According to rVV10, a neutral selenium vacancy (VSe) (site 6 of 7) in MoTa₄S₃Se₇ (R3m, no. 160) (45-atom cell) has a density of states within about 0.4 eV of the Fermi level of 0.528 states/eV per atom.
According to AM05, kotulskite (PdTe) has a density of states within about 0.4 eV of the Fermi level of 0.510 states/eV per atom.
According to DFT-PBEsol, ordered YTe₀.₅Se₀.₅ (R3m, no. 160) (remark: doubtful: the average over energy may be far from the value at the Fermi level itself, and can even change the other way) has a density of states within about 0.4 eV of the Fermi level of 0.340 states/eV per atom.
At the DFT-PBEsol level, a neutral nickel vacancy (VNi) (11-fold site) in Ni₆ScP₄ (P6̄m2, no. 187) (33-atom cell) shows a density of states within about 0.4 eV of the Fermi level of 0.524 states/eV per atom.
According to r²SCAN+rVV10, hexagonal ZrO (P6̄2m, no. 189) (remark: doubtful: the average over energy may be far from the value at the Fermi level itself, and can even change the other way) has a density of states within about 0.4 eV of the Fermi level of 0.052 states/eV per atom.
At the DFT-PBEsol level, Mg5Pt2 (C2/c) shows a density of states within about 0.4 eV of the Fermi level of 0.373 states/eV per atom, a shear modulus (Hill average) of 22.63 GPa, a Young's modulus (Hill average) of 60.80 GPa, a Poisson's ratio (Hill average) of 0.344, a longitudinal speed of sound in a polycrystal of 3.832 km/s and a transverse speed of sound in a polycrystal of 1.870 km/s.
At the DFT-HSE06 level, a bromine substitutional on sulfur (BrS) (next to 1 Ag, 1 In and 2 Sb) in InAgSbS₄ (Imma, no. 74) (1 in 16) (remark: doubtful: the cells may differ in a second way, such as a distortion that only some of them made, so their differences needn't come from the stated change) shows a density of states within about 0.4 eV of the Fermi level of 0.171 states/eV per atom.
At the DFT-PBEsol level, a cobalt substitutional on nickel (CoNi) in SnNi₂Sc₅ (Fmmm, no. 69) (1 in 8) shows a density of states within about 0.4 eV of the Fermi level of 1.163 states/eV per atom.